Q: What does TPSS give for SrCaTa2O6 in Amm2, no. 38 (remark: doubtful: it includes the strain energy of another functional's geometry)?
A: The energy of formation is -2.80 eV per atom.

Q: What does PET-OMAD-S (machine-learned potential) give for Y3Sc2InSb6 in P3m1?
A: The energy of formation is -0.87 eV per atom.

Q: What does DFT-PBE give for MoP in P63/mmc?
A: The energy of formation is -0.62 eV per atom.

Task: estimate the DFT-PBE result for TiNbGe4 in F222, no. 22.
Answer: energy of formation -0.38 eV per atom

Task: estimate the SevenNet-l3i5+D3(BJ) (machine-learned potential) result for B5P2As2Sb in Imm2, no. 44.
Answer: energy of formation -0.08 eV per atom

Task: estimate the DFT-PBEsol result for Ni3Ag3Sn2 in Pm (remark: doubtful: it includes the strain energy of another functional's geometry).
Answer: energy of formation 0.01 eV per atom

Q: What does DFT-PBE give for Tb2Ni7Si3 in P6/mmm, no. 191?
A: The energy of formation is -0.62 eV per atom.

Task: estimate the DFT (LDA) result for ScPb2BiO6 in Fm-3m.
Answer: energy of formation -1.92 eV per atom